DFT results

The reaction Ru(EtCp)2 → C14H17Ru* + H* (by C-H scission, on the surface's metal atoms; Ru(EtCp)2 = bis(ethylcyclopentadienyl)ruthenium) at a full inhibitor layer of 1,3-dimethylimidazol-2-ylidene (bound by IMe → C5H7N2* + ½ H2; 3.4 per nm²) on clean (100) surface of TiN (1.78 nm² cell, gas at 10 Pa) was studied in transition-state theory on r2SCAN+rVV10 (remark: not checked against measurements; with estimated vibrations), where its log10 of the reactive sticking coefficient at 250 °C equals -16.1.